First-principles data

Task: estimate the optB88-vdW result for CSi7 (P-43m).
Answer: atomic volume 17.5 Å³/atom

Task: estimate the PBE+D3(BJ) result for Pt3ReS6Se2 (P2/m).
Answer: atomic volume 18.2 Å³/atom